DFT results

Calculations on Ti2IrCo5 (Amm2, orthorhombic) with r²SCAN yield a density ρ of 10.27 g/cm³, a mean NN distance of 2.479 Å, a cell parameter a of 4.109 Å, a b-axis lattice constant of 5.151 Å, a c of 8.904 Å and a mean Ti-site bond distance (CN = 12) of 2.570 Å.

With r²SCAN, we obtain for LaCuO (P4/nmm, tetragonal) a density ρ of 6.078 g/cm³, a mean NN distance of 2.540 Å, a cell parameter a of 3.970 Å, a c of 7.574 Å and a mean Cu-site bond distance (CN = 9) of 3.186 Å.

With r²SCAN, we obtain for Fr2Na3Br4Cl (C2/m, monoclinic) a density ρ of 4.109 g/cm³, a mean NN distance of 3.010 Å, a cell parameter a of 15.87 Å, a b-axis lattice constant of 4.736 Å, a c of 11.32 Å and a β (conventional cell) of 124.3 °.

Calculations on Al3P2Sb (I-4m2, tetragonal) with PBEsol yield a density ρ of 3.168 g/cm³, a mean NN distance of 2.437 Å, a cell parameter a of 4.034 Å, a c of 17.05 Å and a mean Sb-site bond distance (CN = 4) of 2.605 Å.

With PBEsol, we obtain for Sr3S2Se (P-3m1, trigonal) a density ρ of 4.069 g/cm³, a mean NN distance of 3.011 Å, a cell parameter a of 4.273 Å, a c of 10.48 Å and a mean Sr-site bond distance (CN = 6) of 3.023 Å.

With r²SCAN, we obtain for NaAg2BiBrCl5 (P1, triclinic) a density ρ of 4.375 g/cm³, a mean NN distance of 2.692 Å, a cell parameter a of 6.986 Å, a b-axis lattice constant of 6.992 Å, a c of 7.394 Å and an average bond length from Br to its 4 closest atoms of 2.884 Å.

With r²SCAN, we obtain for GaSb (P4_2/mnm, tetragonal) a density ρ of 5.210 g/cm³, a mean NN distance of 2.643 Å, a cell parameter a of 7.498 Å, a c of 4.342 Å and a mean Sb-site bond distance (CN = 4) of 2.663 Å. In the lab, GaSb (zincblende, F-43m) shows a density of 5.614 g/cm³.

Calculations on ordered In0.75Ga0.25Sb (Pm, monoclinic) with r²SCAN yield a density ρ of 5.567 g/cm³, a mean NN distance of 2.752 Å, a cell parameter a of 7.497 Å, a b-axis lattice constant of 4.545 Å, a c of 7.890 Å and a β (conventional cell) of 90.01 °.

With r²SCAN, we obtain for ordered Ta0.75Nb1.25Mo (I4/mmm, tetragonal) a density ρ of 11.25 g/cm³, a mean NN distance of 2.788 Å, a cell parameter a of 4.573 Å, a c of 19.64 Å, an average bond length from Ta to its 8 closest atoms of 2.846 Å and an average bond length from Nb to its 8 closest atoms of 2.814 Å.

With r²SCAN, we obtain for AlB3N3As (Pm, monoclinic) a density ρ of 3.652 g/cm³, a mean NN distance of 1.611 Å, a cell parameter a of 5.022 Å, a b-axis lattice constant of 2.685 Å, a c of 6.117 Å and a β (conventional cell) of 103.6 °.

With HSE06, we obtain for TlRbHgTe (F-43m, cubic) a density ρ of 6.957 g/cm³, a mean NN distance of 3.632 Å, a cell parameter a of 8.388 Å and a mean Tl-site bond distance (CN = 8) of 3.632 Å.

Calculations on Pt2Cu5Ag (I4/mmm, tetragonal) with r²SCAN yield a density ρ of 12.81 g/cm³, a mean NN distance of 2.624 Å, a cell parameter a of 5.448 Å, a c of 7.126 Å, an average bond length from Cu to its 12 closest atoms of 2.657 Å and an average bond length from Ag to its 12 closest atoms of 2.657 Å.